When Pb2Ru2O7 (Fd-3m) is calculated with DFT-r2SCAN (remark: with spin-orbit coupling), the formation energy with respect to competing phases is 32 meV atom⁻¹.
We ran DFT-HSE06 on Sc7AlO12 (R-3) and found that its formation energy with respect to competing phases is 2 meV atom⁻¹.
We ran DFT-r2SCAN on Zn2Ga2S5 (P1) and found that its formation energy with respect to competing phases is 37 meV atom⁻¹.
We ran DFT-r2SCAN on Ni2RuWRe2O11F (P-1) and found that its formation energy with respect to competing phases is 56 meV atom⁻¹.